{"formula": "MoPd3", "sg": "Pmmn", "xc": "EAM (force field)", "K0 [GPa]": 152}
{"formula": "BaSr2TiSn2O9", "sg": "P3m1", "xc": "SevenNet-l3i5 (machine-learned potential)", "K0 [GPa]": 149}
{"formula": "K3RbBeAs2", "sg": "R3m", "xc": "SevenNet-l3i5+D3(BJ) (machine-learned potential)", "K0 [GPa]": 17}
{"formula": "In2AgSn2", "sg": "P-3m1", "xc": "PET-OMAD-S (machine-learned potential)", "K0 [GPa]": 46}
{"formula": "BaSrGe", "sg": "F-43m", "xc": "vdW-DF2", "K0 [GPa]": 22}
{"formula": "Mn4Zn3GaSi4", "sg": "Amm2", "xc": "PET-OMat-S (machine-learned potential)", "K0 [GPa]": 114}
{"formula": "Ca2OS", "sg": "R-3m", "xc": "DFT-PBEsol", "K0 [GPa]": 80}
{"formula": "zircon-type hafnium(IV) silicate", "xc": "DFT (r2SCAN)", "K0 [GPa]": 244}
{"formula": "NiV2O6 (nickel(II) metavanadate)", "sg": "C2/m", "xc": "DFT-PBEsol", "K0 [GPa]": 64}
{"formula": "WRu3C4", "sg": "R3m", "xc": "DFT-PBEsol", "K0 [GPa]": 231}
{"formula": "RuPtZnAl", "sg": "F-43m", "xc": "hybrid DFT (HSE06)", "K0 [GPa]": 213}
{"formula": "BaSrICl3", "sg": "R3m", "xc": "SevenNet-l3i5 (machine-learned potential)", "K0 [GPa]": 16}
{"formula": "CuAgCdSnSe4", "sg": "I-4", "xc": "PET-OMat-S (machine-learned potential)", "K0 [GPa]": 49}
{"formula": "Cs3InCl6", "sg": "R-3", "xc": "Hartree-Fock", "K0 [GPa]": 12}
{"formula": "ZrAu3", "sg": "P63/mmc", "xc": "hybrid DFT (HSE06)", "K0 [GPa]": 147}
{"formula": "Al5P2Sb3", "sg": "C2", "xc": "DFT-PBEsol", "K0 [GPa]": 65}
{"formula": "BaCaS2", "sg": "R-3m", "xc": "PET-OMAD-S (machine-learned potential)", "K0 [GPa]": 52}
{"formula": "Fe3Al2Ge", "sg": "P-3m1", "xc": "PET-OMat-S (machine-learned potential)", "K0 [GPa]": 173}
{"formula": "ScTiO", "sg": "P4/nmm", "xc": "hybrid DFT (HSE06)", "K0 [GPa]": 161}
{"formula": "CdIn2SiN4", "sg": "I-42m", "xc": "DFT-PBEsol", "K0 [GPa]": 158}
{"formula": "SrLaCu", "sg": "Cmcm", "xc": "DFT-PBEsol", "K0 [GPa]": 22}
{"formula": "Hf3MoRu2", "sg": "P4/mmm", "xc": "hybrid DFT (HSE06)", "K0 [GPa]": 196}
{"formula": "AgTlSSe", "sg": "I212121", "xc": "MACE-MPA-0 (machine-learned potential)", "K0 [GPa]": 39}
{"formula": "Sn5Ge2Si3", "sg": "Imm2", "xc": "PET-MAD-S 1.6 (machine-learned potential)", "K0 [GPa]": 55}